Calculated properties

crystal & case & functional & remark & standard Gibbs energy change at 25 °C [kJ/mol] \\
\hline
aqueous conversion of [Hf(HPO4)(OH)4(H2O)]²⁻ (octahedral, singlet, ligand bound by 1 phosphoryl O, protonated at phosphoryl O) to [Hf(HPO4)(OH)4]²⁻ (octahedral, singlet, ligand bound by 2 phosphoryl O, protonated at phosphoryl O) & balanced by liquid water; ligand, in any protonation state: phosphate & r2SCAN-D4/SMD//B3LYP-D4 with no outer waters & not checked against measurements & 10.7 \\
aqueous conversion of [Ti(C2H3O3)(OH)3(H2O)] (octahedral, singlet, ligand bound by 1 alcohol OH and 1 carboxyl O, protonated at coordinated alcohol O) to [Ti(C2H2O3)(OH)2(H2O)2] (octahedral, singlet, ligand bound by 1 alcohol O and 1 carboxyl O) & balanced by liquid water; ligand, in any protonation state: glycolate & ωB97M-V/SMD//B3LYP-D4 with 12 explicit outer waters and a learned potential's vibrations & not checked against measurements; unsure by about 10 kJ/mol & 0.0 \\
aqueous conversion of [Sn(HO2)(OH)4(H2O)]⁻ (octahedral, singlet, ligand bound by 1 O, protonated at O) to [Sn(H2O2)(OH)5]⁻ (octahedral, singlet, ligand bound by 1 OH, protonated at O and coordinated O) & balanced by liquid water; ligand, in any protonation state: peroxide & PBE0-D3(BJ)/SMD//B3LYP-D4 with no outer waters & not checked against measurements & 6.7 \\
aqueous conversion of [Sr(C2H4O7P2)(H2O)5]²⁻ (distorted square antiprismatic, singlet, ligand bound by 1 alcohol OH and 2 phosphoryl O, protonated at coordinated alcohol O) to [Sr(C2H5O7P2)(OH)(H2O)6]²⁻ (square antiprismatic, singlet, ligand bound by 1 phosphoryl O, protonated at alcohol O and phosphoryl O) & balanced by liquid water; ligand, in any protonation state: 1-hydroxyethane-1,1-diphosphonate & PBE0-D3(BJ)/SMD//B3LYP-D4 with no outer waters & not checked against measurements & 33.0 \\
aqueous conversion of [TaOF3(OH)(H2O)]⁻ (distorted octahedral, singlet) to [TaF3(OH)3]⁻ (octahedral, singlet) & reaction balanced with liquid water & LC-ωPBE-D3(BJ)/SMD//B3LYP-D4 with no outer waters & not checked against measurements & -6.7 \\
change from [NbOCl(OH)2(H2O)2] (distorted octahedron, spin multiplicity 1) to [NbOCl(OH)2(H2O)] (trigonal bipyramid, spin multiplicity 1) in aqueous medium & stoichiometry completed with H₂O(l) & LC-ωPBE-D3(BJ)/SMD//B3LYP-D4 with no outer waters & not checked against measurements & 17.5 \\
aqueous conversion of [Ti(C4H5NO4)(OH)2(H2O)] (distorted octahedral, singlet, ligand bound by 1 amine N and 2 carboxyl O) to [Ti(C4H5NO4)(OH)2] (square pyramidal, singlet, ligand bound by 1 amine N and 2 carboxyl O) & balanced by liquid water; ligand, in any protonation state: iminodiacetate & ωB97M-V/SMD//B3LYP-D4 with no outer waters & not checked against measurements & 12.3 \\
aqueous conversion of [Hg(C5H7O2)(H2O)]⁺ (linear, singlet, ligand bound by 1 C) to [Hg(C5H7O2)(H2O)3]⁺ (seesaw, singlet, ligand bound by 1 C) & balanced by liquid water; ligand, in any protonation state: acetylacetonate & PBE0-D3(BJ)/SMD//B3LYP-D4 with no outer waters & not checked against measurements & 6.3 \\
aqueous conversion of [WO2(C6H4NO2)(OH)(H2O)] (distorted octahedral, singlet, ligand bound by 1 carboxyl O and 1 ring N) to [WO2(C6H4NO2)(OH)] (trigonal bipyramidal, singlet, ligand bound by 1 carboxyl O and 1 ring N) & balanced by liquid water; ligand, in any protonation state: picolinate & ωB97M-V/SMD//B3LYP-D4 with no outer waters & not checked against measurements & 20.5 \\
aqueous conversion of [In(HO2)(OH)(H2O)4]⁺ (octahedral, singlet, ligand bound by 1 O, protonated at O) to [In(H2O2)(OH)2(H2O)3]⁺ (octahedral, singlet, ligand bound by 1 OH, protonated at O and coordinated O) & balanced by liquid water; ligand, in any protonation state: peroxide & PBE0-D3(BJ)/SMD//B3LYP-D4 with no outer waters & not checked against measurements & 7.8 \\
the aqueous conversion of [Ga(C2H3N3)(OH)(H2O)4]²⁺ (octahedral, singlet, ligand bound by 1 ring N, protonated at ring N) to [Ga(C2H3N3)(OH)(H2O)3]²⁺ (trigonal bipyramidal, singlet, ligand bound by 1 ring N, protonated at ring N) & balanced by liquid water; ligand, in any protonation state: 1,2,4-triazole & LC-ωPBE-D3(BJ)/SMD//B3LYP-D4 with no outer waters & not checked against measurements & 12.2 \\
aqueous conversion of [Ti(HPO4)(OH)3(H2O)2]⁻ (distorted octahedral, singlet, ligand bound by 1 phosphoryl O, protonated at phosphoryl O) to [Ti(HPO4)(OH)3(H2O)]⁻ (octahedral, singlet, ligand bound by 2 phosphoryl O, protonated at phosphoryl O) & balanced by liquid water; ligand, in any protonation state: phosphate & ωB97M-V/SMD//B3LYP-D4 with no outer waters & not checked against measurements & -8.1 \\
aqueous conversion of [Sc(H3SiO4)(H2O)5]²⁺ (octahedral, singlet, ligand bound by 1 O, protonated at O ×3) to [Sc(H3SiO4)(H2O)6]²⁺ (capped octahedral, singlet, ligand bound by 1 O, protonated at O ×3) & balanced by liquid water; ligand, in any protonation state: silicate & ωB97M-V/SMD//B3LYP-D4 with 12 explicit outer waters and a learned potential's vibrations & not checked against measurements; unsure by about 10 kJ/mol & 13.0 \\
aqueous conversion of [InCl4(H2O)2]⁻ (distorted octahedral, singlet) to [InCl4]⁻ (tetrahedral, singlet) & reaction balanced with liquid water & LC-ωPBE-D3(BJ)/SMD//B3LYP-D4 with no outer waters & not checked against measurements & -23.3 \\
aqueous conversion of [RuO2(H2O)4]²⁺ (octahedral, triplet) to [RuO(OH)2(H2O)3]²⁺ (octahedral, singlet) & reaction balanced with liquid water & ωB97M-V/SMD//B3LYP-D4 with no outer waters & not checked against measurements & 20.3 \\
the aqueous conversion of [Mn(NH3)2(H2O)4]²⁺ (octahedral, sextet) to [Mn(NH3)2(H2O)3]²⁺ (trigonal bipyramidal, sextet) & balanced by liquid water & ωB97M-V/SMD//B3LYP-D4 with no outer waters & not checked against measurements & 15.3 \\
the aqueous conversion of [Zn(S2O3)(H2O)5] (octahedral, singlet, ligand bound by 1 S) to [Zn(S2O3)(H2O)3] (tetrahedral, singlet, ligand bound by 1 S) & balanced by liquid water; ligand, in any protonation state: thiosulfate & LC-ωPBE-D3(BJ)/SMD//B3LYP-D4 with no outer waters & not checked against measurements & -5.8 \\
aqueous conversion of [Ti(C6H5O7)(OH)3]²⁻ (distorted octahedral, singlet, ligand bound by 1 alcohol O and 2 carboxyl O, protonated at carboxyl O) to [Ti(C6H4O7)(OH)2(H2O)]²⁻ (octahedral, singlet, ligand bound by 1 alcohol O and 2 carboxyl O) & balanced by liquid water; ligand, in any protonation state: citrate & LC-ωPBE-D3(BJ)/SMD//B3LYP-D4 with no outer waters & not checked against measurements & 22.0 \\
the aqueous conversion of [Ag(C2H4NO2)(H2O)3] (distorted seesaw, singlet, ligand bound by 1 amine N) to [Ag(C2H4NO2)(H2O)2] (T-shaped, singlet, ligand bound by 1 amine N) & balanced by liquid water; ligand, in any protonation state: glycinate & LC-ωPBE-D3(BJ)/SMD//B3LYP-D4 with no outer waters & not checked against measurements & -4.4 \\
aqueous conversion of [Cu(NH2OH)2(H2O)]⁺ (T-shaped, singlet, ligand bound by 2 amine N, protonated at O on N ×2) to [Cu(NH2OH)2(H2O)2]⁺ (seesaw, singlet, ligand bound by 2 amine N, protonated at O on N ×2) & balanced by liquid water; ligand, in any protonation state: hydroxylamine & ωB97M-V/SMD//B3LYP-D4 with no outer waters & not checked against measurements & 16.8 \\
aqueous conversion of [Zn(S2O3)(H2O)5] (octahedral, singlet, ligand bound by 1 S) to [Zn(S2O3)(H2O)4] (trigonal bipyramidal, singlet, ligand bound by 1 S) & balanced by liquid water; ligand, in any protonation state: thiosulfate & PBE0-D3(BJ)/SMD//B3LYP-D4 with no outer waters & not checked against measurements & -2.7 \\
aqueous conversion of [Cu(S2O3)(H2O)3] (square pyramidal, doublet, ligand bound by 1 S and 1 sulfuryl O) to [Cu(S2O3)(H2O)2] (square planar, doublet, ligand bound by 1 S and 1 sulfuryl O) & balanced by liquid water; ligand, in any protonation state: thiosulfate & LC-ωPBE-D3(BJ)/SMD//B3LYP-D4 with no outer waters & not checked against measurements & 5.0 \\
aqueous conversion of [Co(C5H5N)(H2O)5]²⁺ (octahedral, quartet, ligand bound by 1 ring N) to [Co(C5H5N)(H2O)4]²⁺ (trigonal bipyramidal, quartet, ligand bound by 1 ring N) & balanced by liquid water; ligand, in any protonation state: pyridine & PBE0-D3(BJ)/SMD//B3LYP-D4 with no outer waters & not checked against measurements & 15.2 \\
the aqueous conversion of [Ga(C2H7O7P2)(H2O)4]²⁺ (octahedral, singlet, ligand bound by 2 phosphoryl O, protonated at alcohol O and phosphoryl O ×3) to [Ga(C2H7O7P2)(H2O)5]²⁺ (octahedral, singlet, ligand bound by 1 phosphoryl O, protonated at alcohol O and phosphoryl O ×3) & balanced by liquid water; ligand, in any protonation state: 1-hydroxyethane-1,1-diphosphonate & PBE0-D3(BJ)/SMD//B3LYP-D4 with no outer waters & not checked against measurements & 5.6 \\
aqueous conversion of [La(SO4)(H2O)7]⁺ (capped square antiprismatic, singlet, ligand bound by 2 sulfuryl O) to [La(SO4)(H2O)8]⁺ (capped square antiprismatic, singlet, ligand bound by 1 sulfuryl O) & balanced by liquid water; ligand, in any protonation state: sulfate & r2SCAN-D4/SMD//B3LYP-D4 with no outer waters & not checked against measurements & 13.0 \\
the aqueous conversion of [In(CH5N)(H2O)5]³⁺ (octahedral, singlet, ligand bound by 1 amine N) to [In(CH5N)(H2O)6]³⁺ (pentagonal bipyramidal, singlet, ligand bound by 1 amine N) & balanced by liquid water; ligand, in any protonation state: methylamine & r2SCAN-D4/SMD//B3LYP-D4 with no outer waters & not checked against measurements & 9.0 \\
aqueous conversion of [LaCl(OH)(H2O)7]⁺ (capped square antiprismatic, singlet) to [LaCl(OH)(H2O)6]⁺ (dodecahedral, singlet) & reaction balanced with liquid water & PBE0-D3(BJ)/SMD//B3LYP-D4 with no outer waters & not checked against measurements & -10.2 \\
aqueous conversion of [Cu(CO3)(H2O)4] (distorted octahedral, doublet, ligand bound by 2 O) to [Cu(CO3)(H2O)3] (square pyramidal, doublet, ligand bound by 2 O) & balanced by liquid water; ligand, in any protonation state: carbonate & r2SCAN-D4/SMD//B3LYP-D4 with no outer waters & not checked against measurements & -7.1 \\
aqueous conversion of [TiCl(OH)4(H2O)]⁻ (octahedral, singlet) to [TiOCl(OH)2]⁻ (tetrahedral, singlet) & reaction balanced with liquid water & ωB97M-V/SMD//B3LYP-D4 with 12 explicit outer waters and a learned potential's vibrations & not checked against measurements; unsure by about 10 kJ/mol & 19.0 \\
the aqueous conversion of [Co(CHN4)(H2O)5]⁺ (octahedral, quartet, ligand bound by 1 ring N) to [Co(CHN4)(H2O)4]⁺ (trigonal bipyramidal, quartet, ligand bound by 1 ring N) & balanced by liquid water; ligand, in any protonation state: tetrazolate & LC-ωPBE-D3(BJ)/SMD//B3LYP-D4 with no outer waters & not checked against measurements & 13.4 \\
aqueous conversion of [WO2(C2H3O2)(OH)2(H2O)]⁻ (distorted octahedral, singlet, ligand bound by 1 carboxyl O) to [WO2(C2H3O2)(OH)2]⁻ (octahedral, singlet, ligand bound by 2 carboxyl O) & balanced by liquid water; ligand, in any protonation state: acetate & r2SCAN-D4/SMD//B3LYP-D4 with no outer waters & not checked against measurements & -1.9 \\
aqueous conversion of [Sr(C2H4NO2)(H2O)7]⁺ (dodecahedral, singlet, ligand bound by 1 carboxyl O) to [Sr(C2H4NO2)(H2O)6]⁺ (square antiprismatic, singlet, ligand bound by 1 amine N and 1 carboxyl O) & balanced by liquid water; ligand, in any protonation state: glycinate & PBE0-D3(BJ)/SMD//B3LYP-D4 with no outer waters & not checked against measurements & 6.2 \\